crystal  case  functional  remark  net GPC (Rh, 400 °C) [atoms/nm²]
two-step rhodium thermal ALD on a Rh(100) substrate with a Rh(hfacac)(CO)₂–N₂H₄ pulse sequence  doses: 10 Pa for 2 s then 100 Pa for 10 s, with 5 s purges, hfac: hexafluoroacetylacetonate  a mean-field microkinetic model on r2SCAN+rVV10//rev-vdW-DF2 (worse than guessing on published processes)  this model missed its lab check; the model has no sink for the precursor's carbon, so any that stays limits growth; self-limited growth  0.67